First-principles data

Calculations on TlAgBi₂SnSe₅ (R3m) with r2SCAN+rVV10 yield a shear modulus G of 18 GPa and a tensile modulus of 49 GPa.

With DFT-r2SCAN, we obtain for CoO(OH) (R3m) a compression modulus of 151 GPa.